{"formula": "CH₃CHCH₂ adsorbate on Ru(10-11)", "xc": "detailed balance with unit sticking on r2SCAN+rVV10//rev-vdW-DF2", "remark": "the same calculation in rev-vdW-DF2 missed its lab check on binding energies", "log10 of the desorption rate constant in s⁻¹ (200 °C)": -2.9, "log10 of the desorption rate constant in s⁻¹ (300 °C)": 0.7, "log10 of the desorption rate constant in s⁻¹ (400 °C)": 3.1}
{"formula": "SiFI3 adsorbed on Si-terminated tetragonal MoSi2(112)", "xc": "detailed balance with unit sticking on RPBE//rev-vdW-DF2", "remark": "the same calculation in rev-vdW-DF2 missed its lab check on binding energies; an adsorbate has partly split", "log10 of the desorption rate constant in s⁻¹ (200 °C)": 10.1, "log10 of the desorption rate constant in s⁻¹ (300 °C)": 11.1, "log10 of the desorption rate constant in s⁻¹ (400 °C)": 11.7}
{"formula": "adsorbed 1,3-C6H8 (cyclohexadiene) on Cu(111)", "case": "chd: 1,3-cyclohexadiene", "xc": "detailed balance with unit sticking on r2SCAN+rVV10//rev-vdW-DF2", "remark": "the same calculation in rev-vdW-DF2 missed its lab check on binding energies", "log10 of the desorption rate constant in s⁻¹ (200 °C)": 6.2, "log10 of the desorption rate constant in s⁻¹ (300 °C)": 7.9, "log10 of the desorption rate constant in s⁻¹ (400 °C)": 9.1}
{"formula": "SiH₃Cl adsorbate on Mo(110)", "xc": "detailed balance with unit sticking on r2SCAN+rVV10//rev-vdW-DF2", "remark": "the same calculation in rev-vdW-DF2 missed its lab check on binding energies; some starts fell apart, so it may be short-lived", "log10 of the desorption rate constant in s⁻¹ (200 °C)": -14.0, "log10 of the desorption rate constant in s⁻¹ (300 °C)": -8.7, "log10 of the desorption rate constant in s⁻¹ (400 °C)": -5.0}
{"formula": "[Al(N(CH₃)₂)2Cl] adsorbed on a γ-TiAl(110) slab terminated by Al atoms", "xc": "detailed balance with unit sticking on optB88-vdW//rev-vdW-DF2", "remark": "the same calculation in rev-vdW-DF2 missed its lab check on binding energies", "log10 of the desorption rate constant in s⁻¹ (200 °C)": -9.9, "log10 of the desorption rate constant in s⁻¹ (300 °C)": -4.8, "log10 of the desorption rate constant in s⁻¹ (400 °C)": -1.2}
{"formula": "AlHCl₂ adsorbate on Rh(111)", "xc": "detailed balance with unit sticking on r2SCAN+rVV10//rev-vdW-DF2", "remark": "the same calculation in rev-vdW-DF2 missed its lab check on binding energies; the slab's lower magnetic state isn't used", "log10 of the desorption rate constant in s⁻¹ (200 °C)": -18.1, "log10 of the desorption rate constant in s⁻¹ (300 °C)": -12.1, "log10 of the desorption rate constant in s⁻¹ (400 °C)": -7.9}
{"formula": "Al(C₂H₅)₂I on the Al-terminated (110) surface of Al₃Ti", "xc": "detailed balance with unit sticking on optB88-vdW//rev-vdW-DF2", "remark": "the same calculation in rev-vdW-DF2 missed its lab check on binding energies; some starts fell apart, so it may be short-lived", "log10 of the desorption rate constant in s⁻¹ (200 °C)": 3.7, "log10 of the desorption rate constant in s⁻¹ (300 °C)": 6.2, "log10 of the desorption rate constant in s⁻¹ (400 °C)": 7.9}
{"formula": "SiCl₂I₂/NiSi(111) with mixed Ni/Si termination", "xc": "detailed balance with unit sticking on optB88-vdW//rev-vdW-DF2", "remark": "the same calculation in rev-vdW-DF2 missed its lab check on binding energies", "log10 of the desorption rate constant in s⁻¹ (200 °C)": 9.6, "log10 of the desorption rate constant in s⁻¹ (300 °C)": 10.9, "log10 of the desorption rate constant in s⁻¹ (400 °C)": 11.7}